{"formula": "CsK₂IrH₆", "sg": "Fm3̄m, #225", "xc": "r2SCAN", "atomic volume [Å^3/atom]": 16.6}
{"formula": "Nd₂B₅", "sg": "C2/c, #15", "xc": "r2SCAN", "atomic volume [Å^3/atom]": 13.7}
{"formula": "Y₂Pt₅B", "sg": "Cm, #8", "xc": "r2SCAN", "atomic volume [Å^3/atom]": 18.1}
{"formula": "Fr₂NaAl₃F₁₂", "sg": "R3̄m, #166", "xc": "r2SCAN", "atomic volume [Å^3/atom]": 14.7}